First-principles data

We ran r2SCAN+U on Mn2FeCr3O8 in R-3m, no. 166 and found that its bulk modulus is 184 GPa.
We ran r2SCAN+U on Cu2CoSiO5 in C2/c, no. 15 and found that its bulk modulus is 94 GPa.
When FeB-type MnB in Pnma is calculated with r2SCAN+rVV10, the bulk modulus is 277 GPa.
We ran r2SCAN on LaAg3Ni4O12 in Im-3, no. 204 and found that its bulk modulus is 205 GPa.